LDA predicts that AlN (wurtzite), Sb content 8.33% of cation sites (fully relaxed, one Al44Sb4N48 SQS, uniform switching through the layered hexagonal (P6_3/mmc) structure) (remark: not checked against measurements; an electronic state is unsure) has an energy of the reversed state relative to the start, with the dopants left in place of -0.9 meV per formula unit.